Formula, Space group, System, Functional, Result, measured
LiAg₃O₂ (lithium silver oxide), Ibam, (100) surface plane, DFT-r2SCAN, surface energy 0.83 J/m2, -
Cr23C6-type Fe23B6, Fm-3m, (100) surface, DFT-r2SCAN, surface energy 2.71 J/m2, -
bunsenite (nickel(II) oxide), -, "double counting: following, bands: r2scan, kelvin: 600", "r2SCAN+DMFT at 600 K, paramagnetic", computed energy gap of the paramagnetic state from dynamical mean-field theory 4.96 eV; largest long-lived local moment along one axis in paramagnetic DMFT 1.88 μB, "NiO (rock-salt, Fm-3m): band gap = 4.0 eV (approximate, gap for the d states)"
Nb-Rh-Pt compound NbRh₄Pt₄, I4/mmm, -, DFT-r2SCAN, net magnetic moment μ 0.00 Bohr magnetons per atom, -
ZrTi₅N₆ (zirconium titanium nitride), C2/m, -, "PBEsol+DMFT at 600 K with a fixed double counting, paramagnetic", paramagnetic DMFT band gap 0.0 eV; DMFT mass renormalization 1.20; coefficient of the T-linear electronic heat capacity per formula unit in DMFT 13.4 mJ/(mol K²); largest DMFT instantaneous on-site magnetic moment (z component) 1.46 μB; largest long-lived local moment along one axis in paramagnetic DMFT 0.10 μB, -
YCo₂B₆ (yttrium cobalt boride), Immm, -, DFT-r2SCAN, G-modulus 150 GPa; Young's modulus of elasticity 373 GPa, -
NiGeTeO₆, P3̄1c, -, r2SCAN+U, G-modulus 82 GPa; Young's modulus of elasticity 211 GPa, -
SnBi₄Po₇, P3̄m1, -, r2SCAN+rVV10, net magnetic moment μ 0.00 Bohr magnetons per atom, -
Cr5GeB2, I4/mcm, -, DFT-r2SCAN, net magnetic moment μ 0.00 Bohr magnetons per atom, -
Ba2AgO3, Immm, -, DFT-r2SCAN, bulk modulus K 84 GPa, -
Ti₃Ge (titanium germanide), I4̄, -, PBEsol+DMFT at 600 K with a fixed double counting, relative DMFT spectral weight of the magnetic ions at the poorer gap edge (taken as 0 for no gap or a gap set by a wide band) 0.00 %, -
Na5Ni9O16, P2/m, -, DFT-r2SCAN, V/N 9.9 Å3/atom, -